Simulation summary

At the r²SCAN level, hexagonal GaS (geometry from r2SCAN plus rVV10 nonlocal correlation) (remark: of the electrons alone, at long wavelengths) shows a RI of 2.42 and an optical birefringence of 0.325. In the lab, it shows a refractive index of 2.715 (at 633 nm).

At the PBE0 level, LiMnPO4 in Pnma (remark: of the electrons alone, at long wavelengths) shows a RI of 1.67 and an optical birefringence of 0.0144. In experiments on it, the refractive index is 1.673 (lithiophilite, olivine type, at 589 nm, middle principal value, natural mineral) and the size of the birefringence is 0.014 (lithiophilite, at 589 nm, approximate maximum birefringence).

According to GGA-PBE, Sr(N₃)₂ in Fddd (remark: of the electrons alone, at long wavelengths) has a RI of 1.70 and an optical birefringence of 0.388.

According to PBE+D3, siderite (FeCO₃) (remark: D3 may have made this false; of the electrons alone, at long wavelengths) has a RI of 2.94 and an optical birefringence of 0.0387. In experiments on FeCO3 (R-3c), the refractive index is 1.789 (calcite type, geometric mean of ordinary (twice) and extraordinary indices) and the size of the birefringence is 0.242 (siderite, at 589 nm).

At the GGA-PBEsol level, ZnMoO₄ in P1̄ (remark: of the electrons alone, at long wavelengths) shows a RI of 1.95 and an optical birefringence of 0.0739.

According to HSE, BiTeI in P3m1 (geometry from r2SCAN plus rVV10 nonlocal correlation) (remark: on the structure from r²SCAN+rVV10, of the electrons alone, at long wavelengths) has a RI of 3.20 and an optical birefringence of 0.776.

At the HSE level, HoFeO3 in Pnma (on the r2SCAN+D4 structure) (remark: on the structure from r²SCAN+D4, of the electrons alone, at long wavelengths) shows a RI of 2.23 and an optical birefringence of 0.0548. Measurements on it find a size of the birefringence of 0.042 (orthorhombic perovskite, at 633 nm).

At the B3LYP level, Cs2W3O9(TeO3) in P63 (remark: of the electrons alone, at long wavelengths) shows a RI of 1.92 and an optical birefringence of 0.155.